Simulation summary

formula & case & functional & remark & C–H bond length [Å] & C–In bond length [Å] & height z (z = 0 at the top heavy atom of the adsorbate-free surface) [Å] \\
\hline
hydroxylated α-cristobalite SiO$_{2}$(101) (single silanols, 4.9 OH/nm²) & C atom (in C5H14InO; bonded to 3 H and In; one of 2 alike) of reacted InMe2(OiPr) (turned into C5H14InO (with H from the slab, on O)), surface concentration Γ = 0.61 nm⁻² & r²SCAN+rVV10 & other products may be lower & 1.09 & 2.15 & 2.2 \\